BaSrHf2O6 in P4/mmm, +1% uniaxial strain along [010]
functional: PBE+D3(BJ)-ATM
calculated band gap: 3.65 eV